Calculated properties

Task: estimate the DFT-PBEsol result for AlTa$_{3}$C$_{2}$ MAX phase (-1% equibiaxial strain in (0001)).
Answer: lattice strain Δd/d$_{0}$ of the (0001) planes 0.702 %

Q: What does DFT (LDA) give for trigonal calcium zirconate [P3m1] (+1% equibiaxial strain in (0001))?
A: The lattice strain Δd/d$_{0}$ of the (0001) planes is -1.157 %.

Q: What does DFT-PBE give for trigonal LiNa$_{2}$F$_{3}$ [P-3m1] (+2% equibiaxial strain in (0001))?
A: The lattice strain Δd/d$_{0}$ of the (0001) planes is -1.178 %.

Q: What does PBE+D3(BJ) give for rhombohedral Sb$_{2}$Se$_{2}$Te [R-3m] (+1% equibiaxial strain in (0001))?
A: The lattice strain Δd/d$_{0}$ of the (0001) planes is -1.123 %.

Q: What does DFT-PBEsol give for rhombohedral lithium indium telluride [R3m] (+1% equibiaxial strain in (0001))?
A: The lattice strain Δd/d$_{0}$ of the (0001) planes is -0.809 %.

Q: What does DFT-PBE give for rhombohedral ordered NiGe$_{0.25}$Si$_{0.75}$ [R3] (-1% equibiaxial strain in (0001))?
A: The lattice strain Δd/d$_{0}$ of the (0001) planes is 1.129 %.

Task: estimate the DFT-PBE result for HoB2 [P6/mmm] (-1% biaxial strain in the (0001) plane).
Answer: lattice strain Δd/d$_{0}$ of the (0001) planes 0.421 %

Task: estimate the DFT-PBEsol result for trigonal Zn$_{2}$Cd$_{2}$S$_{3}$Se [P3m1] (-1.5% equibiaxial strain in (0001)).
Answer: lattice strain Δd/d$_{0}$ of the (0001) planes 1.090 %

Q: What does DFT-PBE give for rhombohedral Cs$_{6}$OCl$_{4}$ [R-3c] (+2% equibiaxial strain in (0001))?
A: The lattice strain Δd/d$_{0}$ of the (0001) planes is -1.042 %.

Task: estimate the DFT-r2SCAN result for hexagonal tin carbide [P6$_{3}$mc] (+1% equibiaxial strain in (0001)).
Answer: lattice strain Δd/d$_{0}$ of the (0001) planes -0.340 %

Task: estimate the DFT-PBEsol result for Hf2CN [R-3m] (-0.5% biaxial strain in the (0001) plane).
Answer: lattice strain Δd/d$_{0}$ of the (0001) planes 0.299 %

Q: What does DFT-PBEsol give for trigonal MoWCr$_{2}$N$_{4}$ [P3m1] (-2.4% equibiaxial strain in (0001)) (remark: doubtful)?
A: The lattice strain Δd/d$_{0}$ of the (0001) planes is 1.334 %.

Task: estimate the PBE+D3(BJ) result for trigonal ordered WS$_{1.5}$Se$_{0.5}$ [P3m1] (+2.4% equibiaxial strain in (0001)).
Answer: lattice strain Δd/d$_{0}$ of the (0001) planes -0.783 %

Task: estimate the DFT-PBE result for LiF2H [R-3m] (-2% biaxial strain in the (0001) plane).
Answer: lattice strain Δd/d$_{0}$ of the (0001) planes 0.559 %

Task: estimate the DFT-PBEsol result for trigonal PbSiGe$_{2}$ [P3m1] (+2% equibiaxial strain in (0001)).
Answer: lattice strain Δd/d$_{0}$ of the (0001) planes -0.961 %

Q: What does DFT-PBE give for SnSi5C6 [P3m1] (+1.5% biaxial strain in the (0001) plane)?
A: The lattice strain Δd/d$_{0}$ of the (0001) planes is -0.320 %.

Q: What does DFT-PBE give for delta-molybdenum mononitride [P6$_{3}$mc] (-1% equibiaxial strain in (0001))?
A: The lattice strain Δd/d$_{0}$ of the (0001) planes is 0.587 %.

Q: What does DFT-PBE give for trigonal SnSi$_{5}$ [P3m1] (-1% equibiaxial strain in (0001))?
A: The lattice strain Δd/d$_{0}$ of the (0001) planes is 0.431 %.

Task: estimate the DFT-PBEsol result for RbKSn2O3 [R-3m] (+1% biaxial strain in the (0001) plane).
Answer: lattice strain Δd/d$_{0}$ of the (0001) planes -0.200 %

Q: What does DFT-PBEsol give for hcp copper (+1.6% equibiaxial strain in (0001))?
A: The lattice strain Δd/d$_{0}$ of the (0001) planes is -1.056 %.

Q: What does DFT-PBEsol give for calcite-type zinc carbonate (+0.75% equibiaxial strain in (0001))?
A: The lattice strain Δd/d$_{0}$ of the (0001) planes is -0.780 %.

Task: estimate the DFT-PBEsol result for rhombohedral Zr$_{2}$Hf$_{2}$CN$_{2}$ [R3m] (+1.5% equibiaxial strain in (0001)).
Answer: lattice strain Δd/d$_{0}$ of the (0001) planes -0.917 %

Q: What does DFT-r2SCAN give for trigonal ordered HgS$_{0.5}$Te$_{0.5}$ [P3m1] (+1% equibiaxial strain in (0001))?
A: The lattice strain Δd/d$_{0}$ of the (0001) planes is -0.840 %.

Task: estimate the PBE+D3(BJ) result for trigonal MoSSe [P3m1] (-0.5% equibiaxial strain in (0001)).
Answer: lattice strain Δd/d$_{0}$ of the (0001) planes 0.185 %

Q: What does DFT-PBE give for rhombohedral Ti$_{8}$C$_{5}$ [R-3m] (-2.25% equibiaxial strain in (0001))?
A: The lattice strain Δd/d$_{0}$ of the (0001) planes is 1.216 %.

Q: What does rev-vdW-DF2 give for 1T-tantalum diselenide [P-3m1] (+1% equibiaxial strain in (0001))?
A: The lattice strain Δd/d$_{0}$ of the (0001) planes is -0.618 %.

Task: estimate the PBE+D3(BJ) result for trigonal tellurium [P3$_{1}$21] (+0.75% equibiaxial strain in (0001)).
Answer: lattice strain Δd/d$_{0}$ of the (0001) planes -0.572 %

Task: estimate the DFT (LDA) result for hexagonal close-packed lanthanum (+1% equibiaxial strain in (0001)).
Answer: lattice strain Δd/d$_{0}$ of the (0001) planes -1.034 %

Q: What does DFT-r2SCAN give for NiAs-type niobium monosulfide [P6$_{3}$/mmc] (+2% equibiaxial strain in (0001))?
A: The lattice strain Δd/d$_{0}$ of the (0001) planes is -1.479 %.

Task: estimate the DFT-PBEsol result for Cd4TeSSe2 [P3m1] (-3% biaxial strain in the (0001) plane).
Answer: lattice strain Δd/d$_{0}$ of the (0001) planes 2.747 %

Task: estimate the DFT (LDA) result for trigonal Zn$_{2}$MgS$_{3}$ [P3m1] (+1% equibiaxial strain in (0001)).
Answer: lattice strain Δd/d$_{0}$ of the (0001) planes -0.698 %

Q: What does PBE+D3(BJ) give for trigonal MoW$_{3}$S$_{2}$Se$_{6}$ [P3m1] (-0.8% equibiaxial strain in (0001))?
A: The lattice strain Δd/d$_{0}$ of the (0001) planes is 0.302 %.